First-principles data

| crystal | theory | remark | Ead, free-atom reference (negative for exothermic adsorption) [eV] |
|---|---|---|---|
| single Ru adatom on Cu(100) with 0.25 ML Co substituted into the top layer | RPBE | the same calculation in r2SCAN+rVV10 missed its lab check on metal adatoms; the added element's arrangement is assumed | -3.905 |